Calculated properties

DFT (LDA) predicts that polar Pca2₁ HfO2 containing Ca on 6.25% of cation sites together with compensating O-site vacancies on 3.12% of O sites ((001) film, -2% biaxial strain, Hf30Ca2O62 SQS cell, homogeneous polarization switching via Pbcm with O crossing the cation planes) (remark: the same calculation in r2SCAN+rVV10 missed its lab check; real films switch at far lower fields) has an intrinsic coercive field from the path's steepest slope (forward) of 22.6 MV/cm and an intrinsic coercive field from the path's steepest slope (backward) of 22.8 MV/cm.

DFT-r2SCAN predicts that wurtzite GaN with Zn on 16.7% of the cation sites and Ti on 16.7% of the cation sites ((0001) film at 0% biaxial strain, one quasi-random Ga32Zn8Ti8N48 cell, uniform polarization reversal through the layered hexagonal structure) (remark: the same calculation in r2SCAN+rVV10 missed its lab check; real films switch at far lower fields) has an intrinsic coercive field from the path's steepest slope (forward) of 32.4 MV/cm and an intrinsic coercive field from the path's steepest slope (backward) of 32.0 MV/cm.

DFT-PBEsol gives La,Ta-codoped polar orthorhombic ZrO2 (Pca2₁) with 6.25% La and 6.25% Ta on the cation sites ((001) film, -2% biaxial strain, Zr28La2Ta2O64 SQS cell, homogeneous polarization switching via Pbcm with O crossing the cation planes) (remark: the same calculation in r2SCAN+rVV10 missed its lab check; real films switch at far lower fields) an intrinsic coercive field from the path's steepest slope (forward) of 14.1 MV/cm and an intrinsic coercive field from the path's steepest slope (backward) of 13.1 MV/cm.

DFT (LDA) predicts that polar orthorhombic (Pca21) ZrO2 with Sc on 3.12% of the cation sites and V on 3.12% of the cation sites (stress-free, one quasi-random Zr30ScVO64 cell, uniform polarization reversal through the tetragonal structure) (remark: the same calculation in r2SCAN+rVV10 missed its lab check; probably an upper bound; real films switch at far lower fields) has an intrinsic coercive field from the path's steepest slope (forward) of 9.6 MV/cm and an intrinsic coercive field from the path's steepest slope (backward) of 9.9 MV/cm.